{"compound": "AlH(CH3) on Al/Co-terminated CoAl(110)", "method": "rev-vdW-DF2", "shortest Al–Co bond length between adsorbate and surface [Å]": 2.33, "minimum Al(ads)-Al(surf) bond distance [Å]": 2.80, "shortest H–Co bond length between adsorbate and surface [Å]": 1.53, "Al–C bond length in the adsorbate [Å]": 1.95, "C–H bond length in the adsorbate [Å]": 1.10, "Al–H bond length in the adsorbate [Å]": 1.99}
{"compound": "atomic Al adsorbed on Co(0001)", "method": "rev-vdW-DF2", "shortest Al–Co bond length between adsorbate and surface [Å]": 2.38}